DFT results

LiYCaS$_3$ (space group C2/m) by DFT (r2SCAN) → softest optical mode frequency at q = 0 (negative if unstable) 89.56 1/cm, mean clamped-ion dielectric constant 5.240, mean long-wavelength refractive index 2.289
Zn$_2$CdMgTe$_4$ (space group P$\bar{4}$2m) by SevenNet-0 (machine-learned potential) → softest optical mode frequency at q = 0 (negative if unstable) 40.98 1/cm
TaMnIrAl (space group F-43m), +0.75% uniaxial strain along [111] by DFT (LDA) → softest optical mode frequency at q = 0 (negative if unstable) 170.6 1/cm
PbGe$_4$C (space group P3m1), on the lattice of SnGe4C by DFT (LDA) → softest optical mode frequency at q = 0 (negative if unstable) 35.04 1/cm
SnGeN$_2$ (space group I$\bar{4}$2d) by hybrid DFT (HSE06) → softest optical mode frequency at q = 0 (negative if unstable) -272.7 1/cm
CsRb2LuI6 (space group R3) by SOGGA → softest optical mode frequency at q = 0 (negative if unstable) 24.15 1/cm, mean clamped-ion dielectric constant 3.134, mean long-wavelength refractive index 1.770, linear birefringence (e-ray index minus o-ray index) -0.001
MgBeSi$_2$As$_4$ (space group I$\bar{4}$2m) by PET-OMAD-S (machine-learned potential) → softest optical mode frequency at q = 0 (negative if unstable) 85.81 1/cm
PbMgSe$_2$ (space group P$\bar{3}$m1) by DFT-PBEsol → softest optical mode frequency at q = 0 (negative if unstable) 59.50 1/cm
CuAlTi$_2$ (space group P4/mmm) by DFT-PBEsol → softest optical mode frequency at q = 0 (negative if unstable) 167.8 1/cm
Pb2SnI6 (space group C2/m) by DFT (LDA) → softest optical mode frequency at q = 0 (negative if unstable) 19.16 1/cm
BiAlSe (space group P2$_1$/m), +1.2% uniaxial strain along [010] by DFT (LDA) → softest optical mode frequency at q = 0 (negative if unstable) 49.23 1/cm
HgZn4Se4Te (space group Imm2) by hybrid DFT (HSE06) → softest optical mode frequency at q = 0 (negative if unstable) 29.94 1/cm